{"formula": "a-InGaZnO (In:Ga:Zn = 5:1:6) with one O atom replaced by N", "case": "at an O site originally bonded to Zn at 2.02 Å, Zn at 2.03 Å, In at 2.17 Å, In at 2.19 Å, Fermi level at the conduction band minimum, against ½N2 and ½O2", "xc": "r2SCAN meta-GGA", "remark": "a learned potential made the glass; not checked against measurements, and a related check on crystals missed; one site in one model", "formation energy of the defect in the +1 charge state [eV]": 4.91}
{"formula": "Rh(cyclo[C(CHCH3)CHCHCHCH])(chd) adsorbed on Rh(111)", "case": "chd: 1,3-cyclohexadiene", "xc": "RPBE//rev-vdW-DF2", "remark": "the same calculation in rev-vdW-DF2 missed its lab check", "formation energy E_f with respect to solid rhodium and gaseous CH4 and H2 [eV]": 15.51}
{"formula": "F on O's site in amorphous In-Ga-Zn oxide (In:Ga:Zn = 2:1:3)", "case": "at an O site originally bonded to Zn at 1.94 Å, Zn at 1.97 Å, In at 2.12 Å, In at 2.27 Å, Fermi level at the conduction band minimum, against ½F2 and ½O2", "xc": "HSE06 (relaxed in HSE06)", "remark": "a learned potential made the glass; not checked against measurements; one site in one model", "formation energy of the defect in the +1 charge state [eV]": -0.86}
{"formula": "CH3CNHC adsorbed on the Ru (10-15) facet", "xc": "optB88-vdW//rev-vdW-DF2", "remark": "the same calculation in rev-vdW-DF2 missed its lab check", "ΔEf (vs. CH4(g), NH3(g), H2(g)) [eV]": 2.18}
{"formula": "one extra H2O molecule (intact or dissociated into two OH groups) in a-InGaZnO4 (cooling rate 3 K/ps)", "case": "at a site beside a void where it rests at charge 0 as two hydroxyls, with O bonded to Ga at 1.90 Å, In at 2.29 Å, and O bonded to Ga at 1.99 Å, Ga at 2.05 Å, Zn at 2.21 Å, Fermi level at the conduction band minimum, against water vapour", "xc": "HSE06 (relaxed in HSE06)", "remark": "a learned potential made the glass; not checked against measurements, and a related check on crystals missed; without dispersion; one site in one model", "formation energy of the defect in the 0 charge state [eV]": -0.85}
{"formula": "SiHI2 adsorbed on Si-terminated MnP-type RhSi(011) (axes b < a < c)", "xc": "optB88-vdW//rev-vdW-DF2", "remark": "the same calculation in rev-vdW-DF2 missed its lab check; some starts fell apart, so it may be short-lived", "ΔEf (vs. HI(g), SiH4(g), H2(g)) [eV]": -3.19}
{"formula": "a-InGaZnO (In:Ga:Zn = 5:1:3) with one O atom replaced by F", "case": "at an O site originally bonded to In at 2.07 Å, Zn at 2.15 Å, In at 2.23 Å, In at 2.34 Å, Fermi level at the conduction band minimum, against ½F2 and ½O2", "xc": "HSE06 (relaxed in HSE06)", "remark": "a learned potential made the glass; not checked against measurements; one site in one model; may include the glass's own relaxation; includes a lasting rearrangement of the glass", "formation energy of the defect in the -1 charge state [eV]": 0.26}
{"formula": "Cl-doped amorphous Ga-Zn-O (one Cl_O, Ga:Zn = 1:2)", "case": "at an O site originally bonded to Zn at 1.90 Å, Zn at 1.92 Å, Zn at 1.95 Å, Zn at 2.04 Å, Fermi level at the conduction band minimum, against ½Cl2 and ½O2", "xc": "HSE06 hybrid DFT", "remark": "a learned potential made the glass; not checked against measurements; one site in one model", "formation energy of the defect in the -1 charge state [eV]": 2.63}